orthorhombic La₅AuSn₂ (Pbam, #55)
functional: PBEsol
computed energy gap: 0.00 eV

tetragonal Ta₄Rh₅In (P4/mmm, #123), (110) surface plane, 8.1 Å film
functional: r2SCAN
surface formation energy: 2.43 J m-2

BaAg2SiS2Te2 (C2), (100) surface, 14.2 Å film
functional: HSE12s
remark: doubtful: the cells may differ in a second way, such as a distortion that only some of them made, so their differences needn't come from the stated change
computed energy gap: 2.06 eV

Ti2Te3 (R-3), I substituting for Te, 1 in 18
functional: r2SCAN
unit-cell edge length a: 6.807 angstrom
c-axis lattice parameter: 19.05 angstrom
mean dopant–neighbour distance over the 4 closest atoms: 2.935 angstrom
ΔV_atom/V_atom: 0.580 %

monoclinic AgCdInS₃ (Cm, #8)
functional: PBEsol
formation energy from the elements: -0.49 eV/atom

tetragonal SrAg₂Te₂ (I4/mmm, #139), (100) surface plane, 4.2 Å film
functional: HSE06
EA: 3.14 eV

trigonal Ta₃WCr₈ (P3m1, #156), Mn on the Cr site (site 2 of 4), 1 in 24
functional: HISS
density of states within about 0.4 eV of the Fermi energy: 0.530 states/eV per atom

Mg₃Sc₃Pd₂Au, (10-10)-cut slab, about 12 Å thick (on the ordered crystal's own axes)
functional: vdW-DF-cx
computed energy gap: 0.00 eV

monoclinic Li₂CoGeS₄ (Pc, #7)
functional: SOGGA
maximum local spin moment: 2.221 μB

Nb2TiMoC4 (I-4m2), (100) surface, 6.6 Å film
functional: HISS
computed energy gap: 0.00 eV

tetragonal ScTiO (P4/nmm, #129), W on the Ti site, 1 in 8
functional: r2SCAN
unit-cell edge length a: 3.201 angstrom
c-axis lattice parameter: 7.736 angstrom
average distance from the dopant atom to the nearest neighboring atom: 2.258 angstrom
ΔV_atom/V_atom: -0.340 %

Ra2ZrO4 (I4/mmm)
functional: TASK
orientationally averaged effective hole mass (harmonic average): 1.367 m_0

monoclinic IrCo₅ (Cm, #8), (010) surface plane, 7.6 Å film
functional: r2SCAN
remark: doubtful: it includes the strain energy of another functional's geometry
surface formation energy: 2.42 J m-2

tetragonal RhPt₂CuNi₄ (I4/mmm, #139)
functional: r2SCAN
formation energy from the elements: -0.06 eV/atom

rhombohedral AgCo₄MnTe₂Se₆ (R3m, #160)
functional: HSE06
computed energy gap: 0.00 eV

hexagonal Ta₂Co₃Si (P6₃/mmc, #194), (10-10) surface plane, 12.5 Å film
functional: HISS
density of states within about 0.2 eV of the Fermi energy: 0.514 states/eV per atom